Computed values

BiRuV2O6 (R3) by WC (remark: not the ground state; doubtful: it includes the strain energy of another functional's geometry) → formation energy -1.58 eV per atom
Mg5Se4Te (I-4m2, No. 119) by PBE (remark: doubtful: it includes the strain energy of another functional's geometry) → formation energy -1.15 eV per atom
TiTa (P3m1) by r2SCAN → formation energy 0.16 eV per atom
In2PN (P-4m2, No. 115) by r2SCAN → formation energy -0.07 eV per atom
Ga2O3 (P-3m1, No. 164) by SevenNet-l3i5+D3(BJ) (machine-learned potential) (remark: doubtful: it relaxed to a cell whose proportions differ from the given one's by over 8%) → formation energy -1.77 eV per atom [observed: Ga2O3 (C2/m): formation enthalpy -1080 kJ/mol (298 K)]
ScInN2 (Cm, No. 8) by r2SCAN (remark: doubtful: it includes the strain energy of another functional's geometry) → formation energy -1.05 eV per atom
PdPtGeSi (Pm, No. 6) by PET-OMat-S (machine-learned potential) → formation energy -0.53 eV per atom
Mn3Ni2Ga7 (C2/c, No. 15) by PBE → formation energy -0.09 eV per atom
LiNi (Pm-3m, No. 221) by SevenNet-0 (machine-learned potential) → formation energy 0.09 eV per atom
Li4Br3Cl (Pm-3m, No. 221) by PBEsol+D3 → formation energy -1.84 eV per atom
La2MnVO6 (P4/mmm, No. 123) by rSCAN (remark: doubtful: it includes the strain energy of another functional's geometry) → formation energy -3.14 eV per atom
GeSi3O8 (P312, No. 149) by WC (remark: doubtful: it includes the strain energy of another functional's geometry) → formation energy -2.35 eV per atom
CdHg5Sb4 (P-42m, No. 111) by LDA (remark: doubtful: it includes the strain energy of another functional's geometry) → formation energy 0.22 eV per atom
V6GeGa (Pm-3) by PBEsol → formation energy -0.29 eV per atom
Pd2Ni2SeSTe2 (P3m1) by PBE → formation energy -0.21 eV per atom
BaSrHfSnO6 (F-43m, No. 216) by PBEsol → formation energy -2.91 eV per atom
TaPtS2Se2 (C2/m, No. 12) by LDA (remark: doubtful: it includes the strain energy of another functional's geometry) → formation energy -0.53 eV per atom
W2MoReS8 (Pmm2, No. 25) by rev-vdW-DF2 → formation energy -0.85 eV per atom
ScTi4TaGa8 (C2/m, No. 12) by PBE → formation energy -0.41 eV per atom
GaSbSe3 (Pnma, No. 62) by LDA → formation energy -0.34 eV per atom
InGa2N2Sb (I-4m2, No. 119) by PET-OMat-S (machine-learned potential) → formation energy 0.09 eV per atom
TaWVP3 (Cm, No. 8) by LAK (remark: doubtful: it includes the strain energy of another functional's geometry) → formation energy -0.68 eV per atom
LiBO2 (P3m1, No. 156) by SevenNet-l3i5 (machine-learned potential) → formation energy -2.03 eV per atom [observed: LiBO2 (P21/c): formation enthalpy -1032.2 kJ/mol (298.15 K)]
Cr5Pd15C (P4/mmm, No. 123) by PBE → formation energy 0.01 eV per atom